Simulation summary

Formula, Symmetry, System, Theory, d_min(Cd–Cd) [angstrom]
Sr₆Y₃CdAg₅, C2/m, distant pair, DFT-r2SCAN, 5.659